Calculated properties

In-Zn-O in the amorphous phase (In:Zn at. ratio 1:2), O atom (of a hydroxyl; neighbours Zn at 1.99 Å (which has 4 O), Zn at 2.03 Å (4 O), Zn at 2.12 Å (6 O); H at 0.986 Å; 0.99 Å from the defect) at interstitial H (charge +1; as a hydroxyl; nearest metals Zn at 2.3 Å, Zn at 2.4 Å, In at 2.5 Å, Zn at 2.5 Å and Zn at 2.6 Å)
functional: r2SCAN ΔSCF
remark: a learned potential made the glass; without the cell's charged background, about 0.2 eV higher per unit of positive charge
core-level O 1s binding-energy shift (relative to its element's mean in the defect-free film): 1.34 eV

hexagonal La2O3 [P-3m1], complex formed by germanium incorporated on the lanthanum sublattice and aluminum incorporated on the lanthanum sublattice, charge -1, atom: O with 1 Al at 1.83 Å, 1 Ge at 1.98 Å and 2 La at 2.57 Å, 1.8 Å from the defect
functional: r2SCAN ΔSCF
remark: such values missed their lab check
core-level O 1s binding-energy shift (relative to the same site in the perfect crystal): 0.69 eV
core-level O 1s binding-energy shift (relative to the mean over O's sites in the perfect crystal): 0.83 eV
initial-state part of the O 1s shift (relative to the same site in the perfect crystal): 0.43 eV
final-state (screening) part of the O 1s shift (relative to the same site in the perfect crystal): 0.26 eV

hydroxylated anatase TiO2(001), with 4.7 terminal OH per nm², O atom (bonded to Mo, and to Ti of the surface) of intact adsorbed MoO2Cl2, coverage 0.78 per nm²
functional: PBEsol ΔSCF on r2SCAN+rVV10 geometries
remark: not checked against measurements; the real surface's full reconstruction is left out
core-level O 1s binding-energy shift (relative to O bonded to Mo in gaseous MoO2Cl2): -1.60 eV

α-SnO [P4/nmm], K on Sn's site next to a vacancy of O, charge +1, atom: O with 3 Sn at 2.13 to 2.18 Å and 1 K at 2.62 Å, 2.6 Å from the defect
functional: r2SCAN ΔSCF
remark: such values missed their lab check
core-level O 1s binding-energy shift (relative to the perfect crystal): -0.12 eV
initial-state part of the O 1s shift (relative to the perfect crystal): -0.27 eV
final-state (screening) part of the O 1s shift (relative to the perfect crystal): 0.15 eV